First-principles data

* triclinic MnTiSe3 (#1), neutral Ti vacancy, relative to the pure elements, supercell of 30 atoms: PET-OMat-S (machine-learned potential) (remark: doubtful: it includes the strain energy of another functional's geometry) defect formation energy 2.06 eV